Simulation summary

Calculations on a Si atom (in SiH2; bonded to 2 H, and to 2 O of the surface) of the adsorbed product of the step O-H* + O-SiH3* → (O)2SiH2* + H2 (earlier: SiH3(NiPr2) binds at O-H and loses NiPr2 as HNiPr2) on InGaZnO4 (amorphous, 6.9 surface OH per nm²) (surface coverage 0.86 nm⁻²) with PBEsol ΔSCF on r2SCAN+rVV10 geometries (remark: its lab check passed, but had no case like this; one small patch, and a learned potential made the glass; the surface is metastable, as it has a lower form; the product may have lower forms) yield a Si 2p3/2 binding energy (referenced to the vacuum level of the adsorbate-free surface, calibrated to one measured line) of 105.90 eV. Calculations on Si2H6* → SiH3SiH2* + H* on Mo-precovered, Si-terminated tetragonal MoSi2(112) (19.4 Mo/nm²) (cell cross-section 1.24 nm^2) with harmonic transition-state theory on optB88-vdW//rev-vdW-DF2 (remark: the same calculation in rev-vdW-DF2 missed its lab check on clean surfaces' barriers; an adsorbed state may be short-lived; a pose with a barely broken bond is lower; the surface itself rearranges; the layer rearranges into a lower form than its reference; only an estimate, as no saddle converged) yield a log10 kb (s⁻¹ per site, unit coverages) at 300 °C of 6.4. With r2SCAN+rVV10, we obtain for a β-Ga2O3(010) slab in vacuum (9 cation layers, bulk space group C2/m) (bare slab, Miller indices for a 12.2 × 3.0 × 5.8 Å cell) (remark: the same calculation in HSE06 missed its lab check; the k-mesh can miss a band edge) an E_vac − E_VBM(bulk) averaged over both surfaces of 7.69 eV. Calculations on Ru at the Σ5 (310)/[001] symmetric tilt GB in body-centred cubic Mo (A = 0.78 nm² per solute) with r²SCAN (remark: not checked against measurements) yield a surface binding energy of the solute relative to a substitutional site in bulk Mo, negative for binding, for the site inherited from the cleaved boundary of -0.88 eV. Calculations on the second transition state in the aqueous cleavage of the Ga-O bond of Ga(OH)2(H2O)-OIn(OH)2(H2O) (a cluster model of an oxide of In, Ga, Zn or Sn, such as IGZO or ITO) by H2O2 (keeping its O-O bond) (3 further explicit waters, etchant at 1 mol/L, a path on which the metal first binds the new group; at this point: Ga-O breaks) with B3LYP-D4/C-PCM yield a d(Ga–O) for the bond to the leaving group of 2.595 Å and an imaginary frequency magnitude of 67 cm-1. Calculations on the Ga vacancy in zinc-blende GaP (charge state -3, free-carrier scattering neglected) with HSE06 (partly with r2SCAN force constants) + T-matrix and Boltzmann transport (remark: the same calculation in r2SCAN missed its lab check on dopants that give free carriers; the defect's scattering is probably a little low; the change in the bonds probably reaches beyond the atoms calculated; from a small supercell, whose images affect the defect strongly; a lower structure may have been missed; this charge state may not be the stable one) yield a phononic thermal conductivity at 300 K with 1 × 10¹⁷ defects per cubic centimeter of 113 W/(m K), a κph (T = 300 K, n_def = 1 × 10¹⁸ cm⁻³) of 108 W/(m K), a κph (T = 300 K, n_def = 1 × 10¹⁹ cm⁻³) of 77.8 W/(m K), a phononic thermal conductivity at 300 K with 1 × 10²⁰ defects per cubic centimeter of 32.9 W/(m K) and a lattice part of the thermal conductivity at 300 K with 1 × 10²¹ defects per cm³ of 11.6 W/(m K). Calculations on the gas-phase dissociation TaOCl2⁻ → TaCl2⁻ + O with ωB97M-V//ωB97X-D3(BJ) (remark: not checked against measurements; a ground state's spin is unsure) yield an E_diss at 0 K of 8.29 eV. With PBE0-D3(BJ)//ωB97X-D3(BJ), we obtain for gaseous SiBr3I (name: tribromoiodosilane) (remark: not checked against measurements) an EA_v of 0.47 eV, an adiabatic electron affinity (EA_a) of 1.54 eV and a VDE (anion) of 2.86 eV.